DFT results

PdAsSe (P2₁3), relaxed using the r2SCAN functional | r²SCAN | mean Fermi velocity vF: 4.46 ×10⁵ m/s
C15 YNi₂, relaxed using the r2SCAN functional | r²SCAN + spin-orbit coupling | mean Fermi velocity vF: 3.97 ×10⁵ m/s
BaIrP (P2₁3), relaxed using the r2SCAN functional | HSE06 | mean Fermi velocity vF: 5.23 ×10⁵ m/s
silver subfluoride (Ag₂F), relaxed using the r2SCAN functional | r²SCAN | mean Fermi velocity vF: 11.0 ×10⁵ m/s
D024 ZrPd3 (P63/mmc), r2SCAN structure | HSE06 | mean Fermi velocity vF: 6.84 ×10⁵ m/s
1H-CaAlSi, relaxed using the r2SCAN functional | PBEsol | mean Fermi velocity vF: 6.85 ×10⁵ m/s
YNi₄As₂ (P4₂/mnm), relaxed using the r2SCAN functional | HSE06 | mean Fermi velocity vF: 4.06 ×10⁵ m/s
Rh₃Te₄ (C2/m), r2SCAN-relaxed structure, b < c < a | r²SCAN + spin-orbit coupling | mean Fermi velocity vF: 4.78 ×10⁵ m/s